DFT results

* (111)-oriented silicon in which every top surface atom carries one H atom, etch step (*Si)3Si• + SF4(g) → (*Si)3SiF + SF3(g) (the dangling bond taking F from SF4), 1.15 nm² surface cell: r2SCAN+rVV10 (remark: its k-points omit Γ, so the gap may be too wide) energy of the highest occupied state of the initial slab, referenced to vacuum -5.06 eV, energy of the lowest unoccupied state of the initial slab, referenced to vacuum -3.96 eV
* α-cristobalite SiO2 cut along the (101) plane and hydroxylated to 4.9 Q³ Si–OH groups per nm², etch step (*O)2SiF2 + MeOH(g) → (*O)SiF2(OCH3) + *OH (MeOH breaking the Si-O back bond; once the site has reacted with 1 HF), 1.63 nm² surface cell: r2SCAN+rVV10 energy of the highest occupied state of the initial slab, referenced to vacuum -8.20 eV, energy of the lowest unoccupied state of the initial slab, referenced to vacuum -1.59 eV, change Δp in the outward component of the cell's electric dipole moment from the starting surface to the activated complex 0.24 e Å